- m-hafnium oxide, tantalum–nitrogen complex (Ta_Hf–N_O), at the O site with 4 Hf neighbors (average distance 2.20 Å), spin moment 1 μB in the -1 charge state and 2 μB in the -2 charge state: HISS (remark: the pair isn't bound at some charges; the host also self-traps holes; such values missed their lab check) photon energy of vertical emission on hole capture at charge -2, if radiative 5.37 eV
- GaP (gallium phosphide), rhodium dopant on a gallium site, spin magnetic moments of 0 and 1 μB in charge states +2 and +1, respectively: hybrid DFT (HSE06) (remark: such energies were too low in their lab check) E_em for electron capture at q = +2 (vertical, if radiative) 1.99 eV, optical ionization energy (vertical) for hole detrapping from charge +2 0.27 eV
- 4H-silicon carbide, carbon–magnesium complex (C_i–Mg_Si), quasi-cubic (k) Si site, total magnetic moment 1 μB for q = +1 and 0 μB for q = 0, metastable configuration for q = +1: HISS (remark: such values missed their lab check) E_em for electron capture at q = +1 (vertical, if radiative) 2.73 eV, vertical excitation energy from the defect level to the CBM, initial charge state 0 3.63 eV, optical ionization energy (vertical) for hole detrapping from charge +1 0.95 eV
- alpha-quartz SiO2 (P3221), vacancy of Si next to interstitial H, net spin 1 μB at charge -2 and 0 μB at charge -3, in a metastable form at charge -2: HISS (remark: one charge is never the lowest (negative U); an unsure charge correction; such values missed their lab check) E_em for electron capture at q = -2 (vertical, if radiative) 2.53 eV, vertical excitation energy from the defect level to the CBM, initial charge state -3 5.43 eV, photon energy of vertical emission on hole capture at charge -3, if radiative 3.54 eV, optical ionization energy (vertical) for hole detrapping from charge -2 6.44 eV